GGA-PBEsol predicts that a neutral Pd-on-Bi antisite (11-fold site) in Pd5Bi2 (P-1) (28-atom cell) has an average DOS within approximately ±0.4 eV of the Fermi level of 0.580 states/eV per atom. GGA-PBEsol predicts that a thin (100)-oriented layer of BaPdInSn₂ intermetallic (about 10 Å thick (on the ordered crystal's own axes), with Al for the outermost In) has an average distance from each atom to its closest neighbor of 2.805 Å, an out-of-plane distance between the outermost atoms of 7.339 Å and a separation between a replacement atom and the closest atom in the rest of the thin film of 2.464 Å. r²SCAN+D3(BJ)-ATM+SOC predicts that the (11-20) surface of RbMgRhCl6 (P312) (6.2 Å film) (remark: doubtful: it includes the strain energy of another functional's geometry) has a γ_surf of 0.39 J/m^2. SevenNet-0 (machine-learned potential) gives MnFe2Pt4Ni4 (Immm) an elastic-constant Debye temperature T_D of 253.8 K. GGA-PBEsol gives neutral O at an interstitial site (Oᵢ) in cubic NaIn₃ intermetallic (#221) (32-atom cell, In-rich) an energy of formation of -2.09 eV. SG4 predicts that a neutral In monovacancy (V_In) (13-fold site) in monoclinic Pd₅In₆ intermetallic (#12) (33-atom cell) has an average DOS within approximately ±0.4 eV of the Fermi level of 0.381 states/eV per atom. GGA-PBEsol predicts that Ca substituting for Y in Mg2YPd3 (P4/mmm) (1 in 4) has a substitution energy E_sub of 0.47 eV. HSE predicts that a (11-20)-oriented surface of rhombohedral BaNi₂Ge (barium nickel germanide) (#166) (8.2 Å film) (remark: doubtful: it includes the strain energy of another functional's geometry) has a γ_surf of 0.97 J/m^2. r²SCAN gives the (001) surface of La2PdIn2 (C2/m) (11.3 Å film) an average distance from each atom to its closest neighbor of 2.906 Å, a slab thickness d between the centres of the outermost atoms of 9.244 Å and a shortest interatomic contact of 2.796 Å. HSE predicts that orthorhombic Mg₆Zn₂S₃O₂SeTe₂ (#25) has a theoretical energy gap of 0.62 eV. WC predicts that V substituting for Sc in NiAs-type ScTe (P63/mmc) (1 in 24) (remark: doubtful: it includes the strain energy of another functional's geometry) has a substitution energy E_sub of 2.28 eV. AM05 predicts that the (101) surface of NiAuIn4 (P4/mmm) (3.7 Å film) has a work function of 3.79 eV. Measurements on bulk Nb3S4 (P63/m) find a band gap of 0 eV (a metal, no gap). HSE06+D3(BJ) gives a 2D slab of trigonal Nb₃S₄ (niobium sulfide) (#164) (1 layer) a theoretical energy gap of 0.00 eV. PET-OMat-S (machine-learned potential) gives Mn incorporated on the Cu sublattice (Mn_Cu) in orthorhombic Hf₄Ir₃Cu intermetallic (#25) (1 in 4) a substitution energy E_sub of 0.93 eV. PBEsol+DMFT predicts that CsCl-type SmRh has a max. long-lived d moment (PM state) of 0.083 Bohr magnetons, a maximum short-time (τ = 0) d-shell moment of 1.199 Bohr magnetons and a mass enhancement m*/m of 1.105. mBEEF predicts that a (110)-oriented surface of tetragonal GeSiC (#109) (7.1 Å film) has a conduction band minimum below the vacuum level of 4.96 eV.